Computed values

Q: What does DFT (r2SCAN) give for MgCd<sub>2</sub>SeTe<sub>2</sub> (Cm)?
A: The minimum first-shell distance around Mg is 2.562 Å and the longest Mg bond length in the first coordination shell is 2.799 Å.

Q: What does r2SCAN+rVV10 give for MgSbO<sub>2</sub>F (P2<sub>1</sub>/m)?
A: The minimum first-shell distance around Mg is 1.882 Å and the longest Mg bond length in the first coordination shell is 2.154 Å.

Task: estimate the DFT-PBEsol result for Mg<sub>2</sub>ScPd<sub>2</sub> (C2/m).
Answer: minimum first-shell distance around Mg 2.720 Å and longest Mg bond length in the first coordination shell 3.376 Å

Task: estimate the hybrid DFT (HSE06) result for high-pressure clinoenstatite (MgSiO<sub>3</sub>).
Answer: minimum first-shell distance around Mg 1.992 Å and longest Mg bond length in the first coordination shell 2.391 Å